Crystal & System & Theory & Remark & Energy of the equally strained parent crystal relative to the unstrained bulk monoclinic (P21/c) phase [meV per cation] \\
\hline
a free-standing (101) film of 5 cation layers cut from tetragonal (P42/nmc) Hf0.5Zr0.5O2 & indexed on a 3.6 × 3.6 × 5.2 Å cell, Hf and Zr in alternate planes, at +1.5% biaxial strain, bare & r²SCAN on r²SCAN+rVV10 geometries & not checked against measurements & 120.0 \\
unsupported (011) nanosheet comprising 8 cationic layers of orthorhombic Pca21-HfO2 & polar axis c, at -3% biaxial strain, bare & one-shot HSE06 on r²SCAN+rVV10 orbitals and geometries & not checked against measurements & 155.6 \\